{"compound": "(CH3)3CNH2* dissociation to (CH3)3CNH* + H* over the hexagonal MoSi2(10-11) surface with Si termination", "method": "rev-vdW-DF2", "remark": "this method missed its lab check", "intrinsic activation energy of the surface step, from the adsorbed reactant [eV]": 0.78, "Ea,app (from the gas-phase reactant) [eV]": -0.46}
{"compound": "rhombohedral antimony telluride", "system": "Cr at the Sb position", "method": "r²SCAN+rVV10", "distance between Cr and its nearest neighbor Te in the 0 charge state [Å]": 2.78, "chromium displacement from the lattice site in the 0 charge state [Å]": 0.29}
{"compound": "third intermediate in the aqueous cleavage of the Si-N bond of Si(NHSiH3)(OSiH3)(OH)-NHSiH3 (a cluster model of silicon oxynitride) by HF with H3O⁺", "system": "3 further explicit waters, etchant at 1 mol/L, its parts already together, associative path; at this point: adduct", "method": "ωB97M-V/SMD//B3LYP-D4", "Wiberg bond order (WBO) of the silicon–nitrogen bond to the leaving group": 0.48, "intrinsic atomic orbital partial charge on the central silicon atom [e]": 1.89, "leaving N atom charge (IAO) [e]": -0.94, "Wiberg bond order (WBO) of the new silicon–fluorine bond": 0.59}
{"compound": "gas-phase reaction Mo(OtBu)4 → Mo(OH)(OtBu)3 + Me2C=CH2", "method": "ωB97M(2)//ωB97M-V", "remark": "not checked against measurements; the functionals disagree widely; a ground state's spin is unsure; the program warned about an electronic state; the products need a change of spin", "single-step enthalpy barrier at 298 K [kJ/mol]": 227.2}
{"compound": "bare Mo(110) surface", "system": "reaction AlMe3 → C3H8Al* + H* (by C-H scission; AlMe3 = trimethylaluminium), lateral cell area: 1.12 nm²", "method": "rev-vdW-DF2//r²SCAN+rVV10", "remark": "not checked against measurements", "energy of the adsorbed products relative to the separated reactants, with surface annealing [eV]": -2.76}
{"compound": "a shorted capacitor of polar (Pca21) Hf0.5Zr0.5O2 (001) between Mo(110) electrodes", "system": "8 cation planes thick, ordered alloy, bcc Mo strained to fit the film, abrupt single-domain model, polarization counted from cubic fluorite, polarized from bottom to top, with one O vacancy between cation planes 5 and 6 from the bottom, on a site that is fourfold in the bulk, one per 79 Å², neutral cell", "method": "PBEsol with a finer k-mesh on r²SCAN+rVV10 geometries", "remark": "not checked against measurements", "uncorrected E_form per vacancy with μ set by O2 at 0 K [eV]": 6.00}
{"compound": "α-cristobalite SiO2(101) at a hydroxyl coverage of 4.9 nm⁻² (one OH per silanol Si)", "system": "reaction O-SiH2(NEt2)* + OH → O-SiH(NEt2)* + H2O (hydrogen abstraction by a radical; following O-H* + SiH2(NEt2)2 → O-SiH2(NEt2)* + HNEt2; the grafted Si is bonded to one O of the surface), periodic cell with a 1.63 nm² cross section", "method": "r²SCAN+rVV10", "highest occupied level of the slab relative to the vacuum level before the reaction [eV]": -6.23, "lowest unoccupied energy level of the starting slab with respect to vacuum [eV]": -1.05, "ε_HOMO of the product slab relative to the vacuum level after removal of any volatile product [eV]": -4.86, "slab ε_LUMO referenced to the vacuum level (after the step, any evolved gas removed) [eV]": -2.55}
{"compound": "A15 AlMo3", "space_group": "Pm-3n", "measured": "a = 4.95 Å (A15)", "method": "r2SCAN", "lattice constant a [Å]": 4.9461}
{"compound": "tetragonal (P42/nmc) HfO2", "system": "clamped to the polar phase's (101) plane at -1% biaxial strain, in its own lowest orientation", "method": "PBEsol", "remark": "not checked against measurements", "minimum pseudocubic lattice parameter [Å]": 4.968, "bpc (apc ≤ bpc ≤ cpc) [Å]": 5.062, "pseudocubic long-axis length [Å]": 5.179}
{"compound": "Cl atom adsorbed on H-terminated Co(0001) (one H per fcc hollow)", "system": "areal density of adsorbates: 1.19 nm⁻²", "method": "vdW-DF2", "remark": "not checked against measurements", "binding energy to the surface (negative if bound) [eV]": -1.86, "E_ads (vs. ½ Cl2) [eV]": -0.72}
{"compound": "rutile-type TiO2 with 2 substitutional Al on the Ti sublattice and 1 vacancy on the O sublattice per 8-formula-unit cell", "system": "film orientation: (001), biaxial strain: +1%, space group: Cm, configuration: lowest in energy found, axes: ideal rutile cell with a ≤ b", "method": "r²SCAN+rVV10", "remark": "not checked against measurements; undoped rutile TiO2 comes out much too soft; includes local shifts around the defects", "polar displacement parallel to a averaged over titanium sites [Å]": 0.044, "polar displacement parallel to b averaged over titanium sites [Å]": 0.044, "average polar displacement of Ti along c [Å]": 0.041, "ionic polarization P_ion (nominal charges) [μC/cm2]": 13.5}
{"compound": "a-InGaZnO4 (low density, 4.75 g/cc)", "system": "O atom (bonded to 2 In and 1 Ga at 1.82 to 2.22 Å), quenched structure 4, no defects", "method": "r²SCAN with semicore states", "remark": "such values missed their lab check; a learned potential made the glass; the sign means little, as η is near 1", "NQCC C_Q for ¹⁷O [MHz]": 3.38}
{"compound": "reaction cyclo[C(CH2CH3)CH2CHCHCHCH]* → PhEt* + H* on Ru(10-15)", "system": "PhEt: ethylbenzene", "method": "r²SCAN+rVV10//rev-vdW-DF2", "remark": "not checked against measurements", "ΔrE for separately adsorbed species [eV]": -0.59}
{"compound": "β-Si3N4(0001) with 6.0 NH2 and 6.0 NH per nm²", "system": "band of the antisymmetric deformation of CH3 bonded to Si (2 modes per cell) at the reacting site after the step N-H* + SiMe2(NMe2)2 → N-SiMe(NMe2)2* + CH4, 1.5 nm² cell", "method": "PBEsol", "remark": "such values missed their lab check in r2SCAN+rVV10; the product may have lower forms", "intensity-weighted average harmonic wavenumber [cm-1]": 1385}
{"compound": "N(Si)2 dangling-bond defect near the Si(001)/Si3N4 interface", "system": "0.1 Å into the Si from interface 2, total charge +1, reaction: N-H → bare N + H in a nearby bond", "method": "r²SCAN + harmonic transition-state theory", "remark": "one path at one site in one model; a carrier stays in the bands, so the reacting atoms have another charge; only H's modes are counted; no tunnelling; not checked against measurements", "forward H/D kinetic isotope effect at 125 °C": 3.8, "forward H/D kinetic isotope effect at 400 °C": 2.4}
{"compound": "monoclinic zirconia", "space_group": "P21/c", "system": "Ga at the Zr position adjacent to a missing O atom, charge +1, on the O site with 3 Zr at 2.05 to 2.16 Å, atom: Ga with 5 O at 1.92 to 2.27 Å, part of the defect", "method": "PBEsol ΔSCF on r²SCAN geometries", "remark": "such values missed their lab check, which had only other elements", "Ga 2p XPS chemical shift vs. Ga on the Zr site (q = -1) [eV]": 0.52}
{"compound": "α-aluminum fluoride", "space_group": "R-3c", "system": "Mo at an interstitial site", "method": "HSE06", "remark": "a lower state may be missing; less sure for a partly filled d or f shell; the carriers may be the host's own; a charge may not be stable; the host's gap may be too narrow; this method missed its lab check", "(+3/+4) defect level above the top of the valence band [eV]": 0.91, "(+3/+4) defect level below the bottom of the conduction band [eV]": 9.62}
{"compound": "bare Cu(111)", "system": "RuO4 adsorbed on a full inhibitor layer of iodoethane (bound by EtI → C2H5* + I*; 2.7 per nm²), 1.48 nm² cell", "method": "r²SCAN+rVV10", "remark": "not checked against measurements", "ΔE_ads for the molecularly adsorbed state (negative = stable) [eV]": -3.02}
{"compound": "amorphous Al2O3 surface bearing 7.2 OH groups per nm²", "system": "reaction O-H* + HfCpCl3 → O-Hf(C5H5)Cl2* + HCl (HfCpCl3 = trichloro(cyclopentadienyl)hafnium), lateral cell area: 1.11 nm²", "method": "optB88-vdW//r²SCAN+rVV10", "remark": "r2SCAN+rVV10 missed its lab check on barriers; a higher saddle may lie on the way; a lower path may exist; includes a surface proton's move; one patch of a glass that a learned potential made; other bonds change too; the slab has a lower form", "barrier height measured from the adsorbed state [eV]": 0.86}
{"compound": "the gas-phase dissociative ionization e⁻ + BMe(OH) → BMe⁺ + OH + 2 e⁻", "method": "ωB97M-V//ωB97X-D3(BJ)", "remark": "not checked against measurements", "minimum energy thermochemically required for the reaction at 0 K [eV]": 13.86}
{"compound": "In-Nb co-doped m-ZrO2 (P21/c), 12.5 cat% In and 12.5 cat% Nb", "system": "0 GPa, Zr24In4Nb4O64 quasirandom supercell, single configuration", "method": "LDA", "mean static dielectric constant at fixed strain": 20.8, "ε_min^S (static, smallest principal value)": 16.6, "ε2^S (static, ε1^S ≤ ε2^S ≤ ε3^S, principal values)": 22.2, "ε_max^S (static, largest principal value)": 23.6}
{"compound": "Sr-Sn codoped zincblende AlN with 4.17% and 4.17% of the cations replaced, respectively", "system": "0 GPa, Al44Sr2Sn2N48 quasirandom supercell, single configuration", "method": "r²SCAN+rVV10", "average effective coordination number of Al": 4.0, "mean Al bond length [Å]": 1.899, "average effective coordination number of Sn": 4.0, "mean Sn bond length [Å]": 2.053, "average effective coordination number of Sr": 4.0, "mean Sr bond length [Å]": 2.320}
{"compound": "reaction CN* → C* + N* on Al-terminated RuAl(100)", "method": "r²SCAN+rVV10//rev-vdW-DF2", "remark": "not checked against measurements", "ΔrE for separately adsorbed species [eV]": 0.89}
{"compound": "ruthenium adatom on gold (100)", "method": "r²SCAN+rVV10", "remark": "this method missed its lab check on metal adatoms; one such structure, met by chance", "ΔE_ads relative to the free atom, after incorporation into or rearrangement of the surface [eV]": -4.480}